Relaxed structures from a DFT study of In on Si's site at the Frank partial of vacancy type in Si (Fd-3m)

They can include metastable forms and reference structures, such as a clean host or a free molecule. Learned potentials proposed many of the starting structures, and made any amorphous part.

The defect in the dipole's cell (InSi615, net moment 1 μB), relaxed in r2SCAN:
616
Lattice="21.269 -20.057 -2.2998 19.0102 20.057 1.6686 0 0 15.3992" pbc="T T T"
Si 31.859 -7.056 -0.557
Si 34.042 -6.065 -0.577
Si 34.055 -3.677 -0.596
Si 29.572 -3.22 -0.567
Si 36.283 -2.792 -0.613
Si 22.997 -13.386 -0.36
Si 23.026 -11.035 -0.365
Si 29.715 -10.598 -0.447
Si 25.254 -10.168 -0.394
Si 25.283 -7.813 -0.394
Si 20.741 -7.294 -0.359
Si 27.472 -6.823 -0.432
Si 20.736 -4.986 -0.355
Si 27.489 -4.458 -0.411
Si 22.939 -4.211 -0.367
Si 18.599 -1.135 -0.371
Si 18.439 -17.276 -0.333
Si 20.712 -16.523 -0.343
Si 20.742 -14.173 -0.338
Si 16.186 -13.319 -0.299
Si 16.201 -10.955 -0.293
Si 18.483 -10.338 -0.328
Si 18.501 -8.018 -0.337
Si 14.021 -6.875 -0.293
Si 14.037 -4.543 -0.329
Si 16.343 -4.167 -0.346
Si 22.792 -1.928 -0.311
Si 24.912 -1.109 -0.254
Si 11.761 -9.705 -0.191
Si 11.731 -7.319 -0.161
Si 24.9 1.158 -0.159
Si 7.358 -6.048 -0.083
Si 7.392 -3.631 -0.042
Si 9.662 -2.884 -0.047
Si 2.82 -0.38 0.044
Si 27.195 1.387 0.015
Si 7.313 0.441 0.131
Si 9.549 -0.346 0.242
Si 30.756 0.354 1.117
Si 32.988 -0.437 1.223
Si 30.746 -3.924 1.348
Si 32.918 -2.878 1.319
Si 13.179 -1.365 1.273
Si 39.715 -0.38 1.315
Si 37.474 0.396 1.299
Si 30.729 -6.344 1.383
Si 15.456 -1.137 1.428
Si 30.616 2.925 1.366
Si 32.891 3.657 1.372
Si 32.921 6.081 1.411
Si 26.371 -13.257 1.538
Si 26.398 -10.882 1.526
Si 28.579 -9.886 1.487
Si 28.616 -7.5 1.482
Si 24.124 -7.139 1.538
Si 26.31 -3.862 1.534
Si 15.433 1.128 1.526
Si 28.548 7.387 1.504
Si 28.519 9.765 1.528
Si 21.862 -17.286 1.58
Si 24.12 -16.488 1.571
Si 17.318 -14.123 1.618
Si 24.142 -14.126 1.562
Si 19.596 -13.422 1.591
Si 19.623 -11.083 1.592
Si 21.877 -10.315 1.564
Si 15.11 -10.093 1.64
Si 21.897 -7.983 1.563
Si 15.108 -7.748 1.626
Si 17.398 -7.24 1.591
Si 17.42 -4.942 1.579
Si 24.122 -4.811 1.553
Si 19.64 -4.225 1.572
Si 12.966 -3.652 1.594
Si 19.624 -1.919 1.555
Si 21.771 -1.149 1.609
Si 17.541 1.95 1.599
Si 26.249 4.575 1.647
Si 26.266 6.911 1.613
Si 21.8 10.36 1.649
Si 24.081 10.983 1.615
Si 24.095 13.345 1.625
Si 12.836 -10.643 1.714
Si 26.089 -1.568 1.693
Si 21.729 1.151 1.661
Si 23.879 1.914 1.749
Si 17.36 4.228 1.676
Si 23.949 4.188 1.654
Si 12.775 4.42 1.738
Si 19.559 5.007 1.665
Si 19.548 7.313 1.674
Si 14.993 7.805 1.714
Si 21.786 8.042 1.652
Si 15.025 10.164 1.716
Si 17.252 11.042 1.686
Si 17.281 13.394 1.684
Si 19.536 14.187 1.663
Si 19.564 16.538 1.671
Si 21.837 17.293 1.662
Si 8.412 -6.988 1.827
Si 10.658 -6.365 1.788
Si 10.662 -3.947 1.836
Si 12.803 6.797 1.753
Si 10.565 10.596 1.767
Si 3.977 -3.55 1.911
Si 6.247 -2.798 1.899
Si 3.995 2.802 1.945
Si 10.694 3.146 1.932
Si 6.231 3.661 1.935
Si 6.241 6.055 1.909
Si 8.42 7.054 1.877
Si 6.196 -0.386 2.03
Si 27.706 0.137 2.014
Si 3.958 0.409 1.982
Si 10.568 0.681 2.224
Si 29.723 -0.674 2.97
Si 12.608 -0.118 3.142
Si 34.052 -3.657 3.248
Si 29.592 -3.148 3.248
Si 36.286 -2.79 3.235
Si 36.328 -0.395 3.207
Si 34.093 0.402 3.17
Si 31.869 -7.067 3.303
Si 34.042 -6.054 3.268
Si 34.031 2.819 3.283
Si 36.301 3.569 3.268
Si 29.62 3.978 3.34
Si 29.717 -10.601 3.405
Si 27.48 -6.797 3.416
Si 27.509 -4.419 3.432
Si 16.458 -1.9 3.37
Si 14.227 1.583 3.447
Si 29.622 6.401 3.389
Si 31.868 7.024 3.354
Si 18.437 -17.277 3.52
Si 20.711 -16.523 3.508
Si 20.741 -14.173 3.512
Si 22.997 -13.383 3.49
Si 23.028 -11.032 3.485
Si 18.48 -10.341 3.521
Si 25.257 -10.16 3.455
Si 18.496 -8.023 3.513
Si 25.289 -7.801 3.455
Si 20.735 -7.298 3.491
Si 20.726 -4.992 3.495
Si 14.036 -4.546 3.519
Si 16.342 -4.169 3.503
Si 22.926 -4.216 3.485
Si 22.758 -1.936 3.546
Si 18.601 -1.136 3.468
Si 18.555 1.164 3.521
Si 25.175 7.777 3.542
Si 25.172 10.121 3.532
Si 27.442 10.684 3.467
Si 16.183 -13.322 3.551
Si 16.198 -10.959 3.557
Si 14.019 -6.879 3.556
Si 24.866 -1.113 3.608
Si 20.699 1.935 3.575
Si 27.316 3.679 3.574
Si 13.976 3.867 3.637
Si 20.653 4.241 3.585
Si 16.165 4.819 3.612
Si 22.868 4.962 3.578
Si 16.161 7.145 3.63
Si 22.888 7.261 3.572
Si 18.386 7.995 3.604
Si 18.404 10.327 3.606
Si 13.885 10.878 3.65
Si 20.657 11.1 3.579
Si 13.914 13.252 3.643
Si 20.683 13.439 3.583
Si 16.138 14.134 3.614
Si 22.959 14.144 3.558
Si 16.159 16.497 3.61
Si 18.417 17.3 3.6
Si 11.759 -9.713 3.657
Si 11.729 -7.325 3.687
Si 24.839 1.153 3.713
Si 11.668 7.491 3.691
Si 11.704 9.88 3.686
Si 7.357 -6.044 3.766
Si 7.391 -3.629 3.807
Si 9.662 -2.883 3.802
Si 9.561 6.322 3.801
Si 2.824 -0.38 3.898
Si 0.578 0.394 3.879
Si 27.115 1.387 3.877
Si 7.367 2.877 3.864
Si 9.549 3.892 3.851
Si 7.313 0.441 3.981
Si 9.55 -0.346 4.092
Si 30.746 0.365 4.927
Si 13.186 -1.366 5.123
Si 32.975 -0.428 5.067
Si 37.456 0.395 5.147
Si 30.725 -6.326 5.223
Si 30.737 -3.893 5.177
Si 32.916 -2.868 5.168
Si 39.703 -0.379 5.163
Si 30.617 2.907 5.223
Si 32.886 3.654 5.225
Si 28.579 -9.881 5.334
Si 28.616 -7.492 5.328
Si 15.465 -1.137 5.278
Si 32.919 6.074 5.263
Si 28.551 7.356 5.338
Si 21.859 -17.286 5.431
Si 24.119 -16.488 5.421
Si 24.142 -14.125 5.411
Si 19.594 -13.423 5.441
Si 26.37 -13.256 5.387
Si 19.622 -11.084 5.441
Si 26.398 -10.88 5.374
Si 21.876 -10.316 5.414
Si 21.895 -7.984 5.412
Si 17.394 -7.243 5.44
Si 24.122 -7.139 5.386
Si 17.415 -4.945 5.429
Si 24.12 -4.812 5.4
Si 19.632 -4.227 5.422
Si 26.307 -3.86 5.377
Si 12.967 -3.652 5.442
Si 19.601 -1.922 5.406
Si 15.44 1.128 5.373
Si 17.549 1.947 5.445
Si 28.521 9.745 5.368
Si 17.315 -14.125 5.469
Si 15.107 -10.095 5.49
Si 15.105 -7.75 5.475
Si 26.063 -1.572 5.543
Si 21.74 -1.148 5.461
Si 21.69 1.151 5.517
Si 17.36 4.225 5.526
Si 23.943 4.191 5.504
Si 26.247 4.574 5.494
Si 19.559 5.004 5.515
Si 26.262 6.908 5.461
Si 19.548 7.311 5.523
Si 21.786 8.04 5.501
Si 21.8 10.359 5.498
Si 17.253 11.041 5.537
Si 24.08 10.983 5.464
Si 24.094 13.345 5.474
Si 17.283 13.393 5.536
Si 19.537 14.187 5.514
Si 19.566 16.537 5.522
Si 21.838 17.293 5.513
Si 12.833 -10.646 5.564
Si 10.658 -6.365 5.636
Si 23.828 1.921 5.608
Si 12.777 4.418 5.587
Si 12.804 6.795 5.602
Si 14.994 7.802 5.564
Si 15.027 10.161 5.568
Si 10.57 10.588 5.622
Si 8.412 -6.987 5.671
Si 10.663 -3.947 5.684
Si 8.421 7.053 5.728
Si 3.978 -3.55 5.762
Si 6.248 -2.798 5.75
Si 3.96 0.409 5.835
Si 3.995 2.802 5.796
Si 10.695 3.145 5.781
Si 6.231 3.661 5.786
Si 6.242 6.054 5.76
Si 6.197 -0.386 5.882
Si 27.678 0.13 5.853
Si 10.57 0.68 6.073
Si 29.715 -0.667 6.769
Si 12.612 -0.117 6.99
Si 34.073 0.4 7.029
Si 31.869 -7.068 7.139
Si 34.041 -6.052 7.115
Si 34.048 -3.655 7.097
Si 29.59 -3.141 7.088
Si 36.281 -2.79 7.086
Si 36.312 -0.394 7.06
Si 34.024 2.817 7.137
Si 36.295 3.567 7.12
Si 16.458 -1.899 7.226
Si 29.617 3.974 7.192
Si 29.619 6.398 7.238
Si 31.864 7.021 7.203
Si 22.997 -13.384 7.339
Si 23.028 -11.032 7.333
Si 29.717 -10.601 7.25
Si 25.257 -10.159 7.304
Si 25.29 -7.8 7.302
Si 20.732 -7.3 7.34
Si 27.48 -6.795 7.263
Si 20.723 -4.994 7.343
Si 27.508 -4.415 7.275
Si 22.922 -4.218 7.332
Si 18.601 -1.136 7.329
Si 14.232 1.583 7.295
Si 27.442 10.685 7.305
Si 18.431 -17.276 7.372
Si 20.707 -16.524 7.358
Si 20.74 -14.173 7.361
Si 16.18 -13.323 7.402
Si 16.196 -10.96 7.407
Si 18.478 -10.342 7.371
Si 18.494 -8.024 7.362
Si 14.02 -6.876 7.405
Si 14.037 -4.543 7.369
Si 16.342 -4.167 7.354
Si 22.73 -1.94 7.392
Si 24.829 -1.114 7.446
Si 18.545 1.164 7.379
Si 20.686 1.936 7.439
Si 27.313 3.68 7.42
Si 20.651 4.242 7.437
Si 22.867 4.964 7.43
Si 22.886 7.262 7.423
Si 25.173 7.778 7.39
Si 25.171 10.122 7.38
Si 20.657 11.099 7.429
Si 20.683 13.438 7.434
Si 22.959 14.143 7.408
Si 11.759 -9.707 7.505
Si 11.73 -7.321 7.536
Si 13.977 3.867 7.488
Si 16.166 4.816 7.462
Si 16.162 7.143 7.48
Si 11.671 7.485 7.541
Si 18.387 7.994 7.454
Si 11.71 9.871 7.536
Si 18.405 10.327 7.456
Si 13.886 10.881 7.497
Si 13.913 13.259 7.489
Si 16.139 14.135 7.464
Si 16.158 16.499 7.46
Si 18.415 17.3 7.45
Si 7.359 -6.048 7.615
Si 24.811 1.152 7.552
Si 7.393 -3.631 7.657
Si 9.663 -2.884 7.652
Si 2.818 -0.38 7.747
Si 0.569 0.393 7.728
Si 27.082 1.389 7.704
Si 7.368 2.876 7.713
Si 9.55 3.89 7.7
Si 9.563 6.319 7.651
Si 7.316 0.441 7.831
Si 9.551 -0.347 7.942
Si 30.694 0.344 8.751
Si 32.937 -0.433 8.924
Si 30.738 -3.92 9.008
Si 32.907 -2.875 9.02
Si 13.184 -1.365 8.973
Si 39.695 -0.379 9.014
Si 37.443 0.395 8.999
Si 30.729 -6.341 9.06
Si 15.462 -1.137 9.13
Si 30.604 2.91 9.082
Si 32.876 3.651 9.077
Si 32.915 6.075 9.114
Si 26.37 -13.257 9.235
Si 26.398 -10.882 9.222
Si 28.579 -9.886 9.18
Si 28.617 -7.499 9.171
Si 24.121 -7.14 9.233
Si 24.117 -4.813 9.245
Si 26.302 -3.861 9.219
Si 15.436 1.128 9.228
Si 28.545 7.386 9.172
Si 28.516 9.764 9.21
Si 21.86 -17.287 9.279
Si 24.119 -16.489 9.27
Si 17.315 -14.124 9.318
Si 24.141 -14.126 9.261
Si 19.593 -13.424 9.29
Si 19.622 -11.084 9.29
Si 21.876 -10.317 9.262
Si 15.112 -10.086 9.339
Si 21.895 -7.984 9.26
Si 15.109 -7.743 9.325
Si 17.399 -7.238 9.291
Si 17.42 -4.941 9.28
Si 19.638 -4.224 9.273
Si 12.967 -3.652 9.293
Si 19.613 -1.919 9.266
Si 21.757 -1.148 9.327
Si 17.544 1.948 9.303
Si 26.246 4.578 9.341
Si 26.262 6.913 9.308
Si 21.801 10.359 9.348
Si 24.081 10.983 9.314
Si 24.095 13.345 9.324
Si 12.838 -10.633 9.412
Si 26.022 -1.576 9.374
Si 21.698 1.152 9.374
Si 17.36 4.226 9.378
Si 23.945 4.19 9.354
Si 12.777 4.418 9.438
Si 19.559 5.006 9.367
Si 19.549 7.312 9.374
Si 14.995 7.803 9.413
Si 21.787 8.041 9.352
Si 15.027 10.162 9.416
Si 17.253 11.041 9.387
Si 17.282 13.394 9.386
Si 19.537 14.187 9.364
Si 19.564 16.538 9.372
Si 21.837 17.293 9.363
Si 8.413 -6.989 9.523
Si 10.659 -6.365 9.486
Si 10.663 -3.947 9.535
Si 23.838 1.919 9.467
Si 12.805 6.795 9.454
Si 10.571 10.588 9.463
Si 3.978 -3.55 9.612
Si 6.248 -2.8 9.599
Si 3.995 2.801 9.645
Si 10.695 3.145 9.632
Si 6.231 3.66 9.635
Si 6.242 6.054 9.608
Si 8.421 7.052 9.575
Si 6.197 -0.387 9.73
Si 27.626 0.124 9.659
Si 3.959 0.408 9.682
Si 10.569 0.68 9.923
Si 29.607 -0.76 10.523
Si 12.609 -0.118 10.842
Si 34.046 -3.667 10.944
Si 29.569 -3.186 10.903
Si 36.275 -2.789 10.937
Si 36.289 -0.393 10.911
Si 34.031 0.393 10.898
Si 31.859 -7.057 10.995
Si 34.038 -6.059 10.963
Si 34.007 2.821 10.998
Si 36.285 3.565 10.972
Si 29.609 4.061 11.023
Si 29.715 -10.599 11.101
Si 25.285 -7.808 11.149
Si 27.474 -6.813 11.106
Si 27.5 -4.444 11.113
Si 16.457 -1.898 11.077
Si 14.227 1.583 11.148
Si 29.61 6.452 11.07
Si 31.867 7.039 11.052
Si 18.435 -17.278 11.217
Si 20.709 -16.524 11.206
Si 20.74 -14.174 11.21
Si 22.996 -13.386 11.188
Si 23.026 -11.034 11.183
Si 18.49 -10.329 11.221
Si 25.255 -10.165 11.152
Si 18.503 -8.013 11.212
Si 20.741 -7.292 11.191
Si 20.733 -4.987 11.195
Si 14.038 -4.543 11.22
Si 16.344 -4.167 11.204
Si 22.934 -4.214 11.184
Si 18.6 -1.135 11.18
Si 18.55 1.165 11.233
Si 25.176 7.778 11.241
Si 25.172 10.122 11.231
Si 27.444 10.683 11.159
Si 16.2 -13.294 11.251
Si 16.211 -10.938 11.257
Si 14.021 -6.876 11.256
Si 22.763 -1.935 11.258
Si 24.872 -1.11 11.323
Si 20.692 1.937 11.294
Si 27.32 3.695 11.266
Si 13.976 3.867 11.339
Si 20.654 4.243 11.288
Si 16.165 4.819 11.313
Si 22.87 4.965 11.28
Si 16.161 7.145 11.331
Si 22.889 7.263 11.274
Si 18.387 7.995 11.305
Si 18.405 10.327 11.306
Si 13.884 10.881 11.345
Si 20.657 11.099 11.279
Si 13.911 13.256 11.336
Si 20.683 13.438 11.283
Si 16.135 14.136 11.314
Si 22.96 14.143 11.258
Si 16.154 16.501 11.311
Si 18.412 17.3 11.3
Si 11.761 -9.706 11.356
Si 11.731 -7.32 11.387
Si 24.84 1.158 11.411
Si 11.668 7.491 11.391
Si 11.704 9.88 11.387
Si 7.359 -6.048 11.466
Si 7.393 -3.632 11.507
Si 9.663 -2.884 11.502
Si 27.119 1.397 11.543
Si 9.549 3.892 11.55
Si 9.562 6.322 11.5
Si 2.82 -0.38 11.595
Si 0.571 0.393 11.574
Si 7.367 2.876 11.563
Si 7.314 0.441 11.68
Si 9.55 -0.346 11.791
In 30.601 0.513 12.568
Si 13.182 -1.366 12.824
Si 33.006 -0.506 12.838
Si 37.447 0.393 12.84
Si 30.713 -6.317 12.92
Si 30.716 -3.881 12.867
Si 32.922 -2.907 12.88
Si 39.698 -0.379 12.857
Si 30.593 3.134 12.947
Si 32.89 3.719 12.931
Si 28.578 -9.884 13.032
Si 28.612 -7.496 13.024
Si 15.46 -1.137 12.981
Si 32.942 6.118 12.964
Si 28.549 7.379 13.038
Si 21.861 -17.287 13.128
Si 24.12 -16.489 13.119
Si 24.141 -14.126 13.11
Si 19.597 -13.421 13.141
Si 26.37 -13.257 13.086
Si 19.625 -11.081 13.141
Si 26.397 -10.882 13.073
Si 21.879 -10.315 13.113
Si 21.9 -7.982 13.111
Si 17.402 -7.236 13.141
Si 24.128 -7.141 13.084
Si 17.422 -4.939 13.13
Si 24.128 -4.813 13.098
Si 19.641 -4.223 13.123
Si 26.325 -3.877 13.071
Si 12.967 -3.652 13.143
Si 19.613 -1.918 13.115
Si 15.435 1.128 13.078
Si 28.519 9.76 13.069
Si 17.32 -14.12 13.166
Si 15.116 -10.083 13.19
Si 15.112 -7.74 13.176
Si 26.127 -1.584 13.224
Si 21.756 -1.147 13.174
Si 21.712 1.154 13.226
Si 17.543 1.949 13.153
Si 17.36 4.227 13.228
Si 23.949 4.195 13.206
Si 26.252 4.578 13.193
Si 19.56 5.006 13.217
Si 26.265 6.913 13.162
Si 19.549 7.313 13.224
Si 21.787 8.041 13.202
Si 21.801 10.36 13.198
Si 17.252 11.042 13.236
Si 24.082 10.983 13.165
Si 24.095 13.344 13.174
Si 17.281 13.394 13.234
Si 19.536 14.187 13.213
Si 19.564 16.538 13.221
Si 21.837 17.293 13.212
Si 12.842 -10.628 13.266
Si 10.659 -6.365 13.337
Si 23.855 1.924 13.32
Si 12.775 4.42 13.288
Si 12.803 6.797 13.303
Si 14.993 7.805 13.263
Si 15.025 10.164 13.265
Si 10.566 10.596 13.319
Si 8.413 -6.989 13.375
Si 10.663 -3.947 13.385
Si 6.248 -2.799 13.449
Si 8.42 7.054 13.426
Si 3.978 -3.55 13.461
Si 27.768 0.129 13.522
Si 3.959 0.409 13.531
Si 3.995 2.802 13.494
Si 10.694 3.146 13.481
Si 6.231 3.661 13.484
Si 6.241 6.055 13.458
Si 6.197 -0.387 13.579
Si 10.567 0.681 13.772
Si 29.633 -0.814 14.727
Si 12.606 -0.118 14.691
Si 34.108 0.399 14.728
Si 36.337 -0.397 14.77
Si 34.024 2.823 14.824
Si 36.296 3.57 14.816
Si 16.456 -1.899 14.926
Si 29.613 4.072 14.921
Si 31.874 7.046 14.906
Si 14.224 1.584 14.997
Si 29.618 6.461 14.961
Si 27.444 10.683 15.013
Si 18.552 1.165 15.08
Si 20.695 1.937 15.139
Si 27.324 3.696 15.123
Si 20.654 4.243 15.137
Si 22.871 4.965 15.13
Si 22.888 7.263 15.124
Si 25.176 7.777 15.092
Si 25.173 10.122 15.082
Si 20.657 11.1 15.129
Si 20.683 13.439 15.132
Si 22.96 14.143 15.108
Si 18.413 17.3 15.149
Si 13.975 3.868 15.188
Si 16.164 4.82 15.162
Si 16.16 7.146 15.18
Si 11.668 7.491 15.24
Si 18.386 7.995 15.154
Si 11.704 9.88 15.236
Si 18.404 10.328 15.155
Si 13.884 10.882 15.196
Si 13.91 13.258 15.187
Si 16.135 14.135 15.163
Si 16.155 16.5 15.158
Si 9.561 6.323 15.35
Si 0.572 0.393 15.421
Si 7.367 2.877 15.413
Si 9.549 3.893 15.4
